Compound; System; Theory; Remark; Result
InGaS2; sheet; r²SCAN+D4; -; calculated band gap 2.47 eV
ScBiSe2Te; sheet, parallel bilayer, Te-on-Sc stacking; PBE+D3(BJ); doubtful; ionization potential 6.17 eV